CuAgGa4As2Te4 (C222) / r²SCAN / elastic Debye temperature 242.3 K
GaAl2PAs2 (Immm) / PBEsol / elastic Debye temperature 351.8 K
Ni4MnFe3 (I4/mmm) / LDA / elastic Debye temperature 547.9 K
La2AgAs2S (C2/m) / SevenNet-0 (machine-learned potential) / elastic Debye temperature 203.6 K
Ag2CdGeSe3Te (Amm2) / PET-OMAD-S (machine-learned potential) / elastic Debye temperature 158.7 K
AlB2PAs2 (Imm2) / PET-OMat-S+D3(BJ) (machine-learned potential) / elastic Debye temperature 591.4 K
W4Mo3 (C2/m) / PBEsol / elastic Debye temperature 405.9 K
Sc4Te3Se (Pm-3m) / PET-OMat-S (machine-learned potential) / elastic Debye temperature 240.0 K
Ag2Cu3Al (P2/m) / PBEsol / elastic Debye temperature 315.3 K
CsRbPdSe2 (C2/m) / HSE06 / elastic Debye temperature 162.4 K
Cs2K2ZnBi2 (R-3m) / LDA / elastic Debye temperature 113.2 K
BaSr2Zn3O6 (C2) / r²SCAN / elastic Debye temperature 333.2 K
K2PtI4 (P4/mmm) / PBEsol / elastic Debye temperature 104.3 K
Ca2CuAu (Cmmm) / PBEsol / elastic Debye temperature 226.4 K
V2MoFe (Pmma) / PET-OMat-S (machine-learned potential) / elastic Debye temperature 450.8 K
Cs2BrClF12 (R-3) / SevenNet-0 (machine-learned potential) / elastic Debye temperature 164.5 K
Ga6NP4As (R3) / PET-OMAD-S (machine-learned potential) / elastic Debye temperature 400.0 K
PdGeBi (C2/m) / PBEsol / elastic Debye temperature 186.1 K
SrCo2GeN (Cmcm) / PBEsol / elastic Debye temperature 453.4 K
BaSrAgSbO6 (I-4) / r²SCAN / elastic Debye temperature 360.9 K
GaAlSSe2 (Cc) / r²SCAN / elastic Debye temperature 279.6 K
BaSrCa2Sb2O (I4mm) / PBEsol / elastic Debye temperature 269.5 K
HfZr2TiN4 (C2/m) / PBEsol / elastic Debye temperature 640.2 K
SrMg2Pt (Cmcm) / PBEsol / elastic Debye temperature 235.6 K